Simulation summary

Within r2SCAN+rVV10 shifted to the HSE06 gap, CsErTa6Cl18 (P-31c) (remark: 4f levels left out) is found to have a theoretical excess of the optical onset over the energy gap of 0.05 eV, an absorption threshold for vertical transitions at α = 10 μm⁻¹ of 1.89 eV, a coefficient of direct absorption for 589 nm light of 33 per μm and an ideal solar cell efficiency for a 0.5 μm thick absorber with direct absorption only of 17.9 %.

CoTiY (#129) was studied in r²SCAN, where its Y 4d contribution to N(E_F) in states per eV per Y atom equals 1.39, its Ti 3d contribution to N(E_F) in states per eV per Ti atom equals 1.23 and its Co 3d contribution to N(E_F) in states per eV per Co atom equals 0.69.

PtCoP (#129) was studied in r²SCAN, where its unscreened Drude plasma energy equals 2.68 eV, its unscreened plasma energy (minimum over polarisation directions) equals 2.62 eV, its lowest volume plasmon energy E_p equals 22.90 eV, its absorptance averaged over the solar spectrum in the opaque limit equals 51 %, its luminous transmittance of a 10 nm thick film equals 32 % and its spectral width of the indefinite-permittivity range equals 0.00 eV.

Fe4CuZn5 (P4/mmm) was studied in r²SCAN, where its rigidity modulus equals 52.8 GPa, its elastic modulus equals 140 GPa, its negative ratio of transverse to axial strain equals 0.33, its D_calc equals 8.15 g/cm^3, its bulk modulus equals 135 GPa and its A^U equals 4.8.

Within r²SCAN, ZnAu5Ag6 (#12) is found to have a mean Bader atomic volume of silver of 16.3 Å³, a mean Bader atomic volume of gold of 19.0 Å³ and a mean Bader atomic volume of zinc of 12.6 Å³.

VCaP4O12 (#15) was studied in r2SCAN+U, where its magnitude of e²qQ/h at the V site equals 2.20 MHz and its highest NQR transition frequency for V equals 0.468 MHz.

Np2MgCaO8 (#65) was studied in r²SCAN, where its energy above the convex hull equals 26 meV per atom, its cohesive energy E_c equals 6.05 eV per atom, its D_calc equals 6.87 g/cm^3 and its ΔE_f with SOC equals -3.160 eV per atom.

Sn3Ni2 (#194) was studied in r²SCAN, where its mean Bader atomic volume of nickel equals 14.7 Å³ and its mean Bader atomic volume of tin equals 21.3 Å³.

ZnIr2Zr3 (#51) was studied in r²SCAN, where its 450 nm reflectance equals 50 %, its 550 nm reflectance equals 56 %, its 633 nm reflectance equals 58 % and its 650 nm reflectance equals 58 %.

SnRhV6 (#200) was studied in r²SCAN, where its free-carrier plasma frequency equals 2.43 eV, its square root of the mean-square Fermi velocity equals 1.87 ×10⁵ m/s and its ρ_0 × λ equals 17.2 ×10⁻¹⁶ Ω m².

Zn3Au8Ag2 (#65) was studied in HSE06, where its theoretical E_g equals 0.0 eV.

Al4Au3MgSr2 (#115) was studied in r²SCAN, where its C11 equals 113 GPa, its C12 equals 38.3 GPa, its C13 equals 60.6 GPa, its C33 equals 107 GPa, its C44 equals 37.5 GPa and its C66 equals 27.4 GPa.

Cd4CsSb3 (#123) was studied in r2SCAN+rVV10, where its free-carrier plasma frequency equals 0.65 eV, its square root of the mean-square Fermi velocity equals 2.56 ×10⁵ m/s, its ρ_0 × λ equals 405 ×10⁻¹⁶ Ω m², its ħω_p,min equals 0.14 eV, its ω_p,max equals 0.79 eV and its best-axis ρλ equals 280 ×10⁻¹⁶ Ω m².

C20H30N2O6P2 (P-1) was studied in r2SCAN+rVV10, where its incompressibility equals 14 GPa.

Pt5Sr (#191) was studied in r²SCAN, where its interband contribution to ε_2 at 3 eV equals 12 and its interband contribution to ε_2 at 5 eV equals 5.2.

Within r²SCAN, Ta3AlB8 (P6/mmm) is found to have an E_form of -0.5 eV per atom.

CrSrF5 (#15) was studied in r2SCAN+U, where its m_e* (DOS) equals 7.2 m₀, its CB effective density of states at 300 K equals 4.8e+20 cm⁻³, its CB1–CB2 separation within the CBM spin channel equals 0.91 eV, its m_h* equals 29 m₀, its valence band DOS mass equals 20 m₀ and its effective density of states at the valence band edge at 300 K equals 2.2e+21 cm⁻³.

GaZnLaSr (#216) was studied in r²SCAN, where its Sr 4d contribution to N(E_F) in states per eV per Sr atom equals 0.47, its La 5d contribution to N(E_F) in states per eV per La atom equals 0.66, its La 4f contribution to N(E_F) in states per eV per La atom equals 0.12, its Zn 3d contribution to N(E_F) in states per eV per Zn atom equals 0.005, its Ga 4s contribution to N(E_F) in states per eV per Ga atom equals 0.031 and its Ga 4p contribution to N(E_F) in states per eV per Ga atom equals 0.26.

Within r²SCAN, Co4Sr6O13 (#12) is found to have a T_CW of -223 K, a fastest spin-wave speed of 19 km/s and a slowest spin-wave velocity v_sw of 6.4 km/s.

RbPt2S3 (R-3m) was studied in r²SCAN, where its mean Bader atomic volume of rubidium equals 29.2 Å³, its mean Bader atomic volume of platinum equals 19.9 Å³ and its mean Bader atomic volume of sulfur equals 25.5 Å³.

Within r2SCAN+rVV10 shifted to the HSE06 gap, C8H2O3Cl2 (#15) is found to have an absorption threshold for vertical transitions at α = 1 μm⁻¹ of 3.51 eV, a theoretical excess of the optical onset over the energy gap of 0.00 eV, an absorption threshold for vertical transitions at α = 10 μm⁻¹ of 3.79 eV, a coefficient of direct absorption for 589 nm light of 0.00 per μm and an ideal solar cell efficiency for a 0.5 μm thick absorber with direct absorption only of 1.2 %.

Within r²SCAN, Sr5Ga2F16 (Ccce) is found to have a number of 4s electrons per gallium atom in filled states of 0.4, a centroid of the occupied Ga 4s PDOS (E_VBM = 0) of -4.75 eV, a number of 4p electrons per gallium atom in filled states of 0.5, a centroid of the occupied Ga 4p PDOS (E_VBM = 0) of -2.91 eV, a number of 2p electrons per fluorine atom in filled states of 5.7 and a centroid of the occupied F 2p PDOS (E_VBM = 0) of -1.15 eV.

C14H11FN2OS (#2) was studied in r2SCAN + SOC, where its valence-band spin splitting Δ_v equals 0.00 meV, its linear-in-k valence-band spin-splitting parameter equals 0.00 eV Å, its spin-orbit-induced spin splitting in the conduction band equals 0.00 meV and its spin-splitting parameter α of the conduction band equals 0.00 eV Å.

HfBaSb2 (#166) was studied in r2SCAN+rVV10, where its mean Bader atomic volume of barium equals 28.7 Å³, its mean Bader atomic volume of hafnium equals 16.9 Å³ and its mean Bader atomic volume of antimony equals 40.8 Å³.